Simulation summary

Formula	Symmetry	System	Method	Calculated energy gap between occupied and unoccupied states [eV]
Sn₂WMoS₈	P3m1	Sb at the S position (site 5 of 8), 1 in every 32 substituted	rVV10	0.000